HSE06 predicts that Os on Ge's site in rutile GeO2 in P42/mnm (charge 0, spin 1, about D2h symmetry, nucleus: Ge with 6 O at 1.88 to 1.91 Å, 3.44 Å from the atom with the most spin, mean of 4 alike) has a quadrupole coupling eQVzz/h of ⁷³Ge of 15.5 MHz, a field-gradient asymmetry η of 0.35, a net spin on the atom (in its Voronoi cell) of 0.000 electrons, a net s spin on the atom (in its PAW sphere) of -0.001 electrons and a net p spin on the atom (in its PAW sphere) of -0.001 electrons.
PBEsol on HSE06 geometries predicts that the complex formed by Ge replacing Al and C replacing O in alpha-aluminium oxide (charge +1, spin 1, about C1 symmetry, nucleus: Ge with 1 C at 1.86 Å and 5 O at 1.86 to 2.03 Å, part of the defect, 1.86 Å from the atom with the most spin) has a quadrupole coupling eQVzz/h of ⁷³Ge of 67.3 MHz and a net spin on the atom (in its Voronoi cell) of 0.008 electrons.